Simulation summary

Formula, Space group, Method, μh in the basal plane at 300 K [cm²/Vs], "μh,c (300 K) [cm²/Vs]", Hole mobility parallel to the applied stress at 300 K [cm²/Vs], "μp (⊥ stress, avg., 300 K) [cm²/Vs]"
Zn2SSe, P3m1, PBEsol on HSE06 bands+SOC, 91.77, 25.44, 25.44, 91.77